We ran HSE06 on r²SCAN geometries on a Zn atom (bonded to 4 O; 3.60 Å from the defect) at an O vacancy holding two H (charge 0; as two H on metals; the missing O was bonded to 2 In and 1 Zn; nearest metals In at 2.0 Å, Zn at 2.1 Å, In at 2.1 Å, Zn at 3.6 Å and Zn at 3.6 Å) in amorphous InGaZnO4 of low density (5.53 g/cm³) (remark: such values missed their lab check; a learned potential made the glass) and found that its ⁶⁷Zn quadrupole coupling constant (C_Q) is -21.3 MHz.